Simulation summary

We ran r2SCAN+rVV10//rev-vdW-DF2 on CH$_3$OH* + O* → CH$_3$O* + OH* on Mo(110) predosed to 6.2 O per nm² (cell cross-section 1.12 nm^2) (remark: the same calculation in rev-vdW-DF2 missed its lab check on clean surfaces' barriers) and found that its E$_{act}$ vs. separately adsorbed reactants is 0.41 eV, its E$_{TS}$ − E(separately adsorbed products) is 1.03 eV and its ΔE$_a$,app (covered − clean), with gas-phase reference states is 0.49 eV.